When the reaction WF6 → WF5* + F* on bare W(110) slab (1.13 nm² surface unit cell) is calculated with r2SCAN+rVV10, the Bader partial charge on the reacting F atom in the transition-state structure is -0.72 e. When the reaction F* + HfCl4 → Cl* + HfFCl3 at a full inhibitor layer of aniline (bound by aniline → aniline*; 3.3 per nm²), less one molecule per cell, on amorphous HfO₂ bearing 6.7 fluorine atoms per square nanometer (1.19 nm² surface unit cell) is calculated with r2SCAN+rVV10 (remark: one patch of a glass that a learned potential made; the slab has a lower form), the Bader partial charge on the reacting F atom in the transition-state structure is -0.80 e and the Bader partial charge on the reacting Cl atom in the transition-state structure is -0.68 e. We ran r2SCAN+rVV10 on the reaction Mo(PhEt)2 → Mo(PhEt)* + PhEt (Mo(PhEt)2 = bis(ethylbenzene)molybdenum) on amorphous SiO₂ bearing 4.1 fluorine atoms per square nanometer (1.45 nm² surface unit cell) (remark: one patch of a glass that a learned potential made; the slab has a lower form) and found that its Bader partial charge on the reacting F atom in the transition-state structure is -0.87 e and its Bader partial charge on the reacting Mo atom in the transition-state structure is 1.12 e.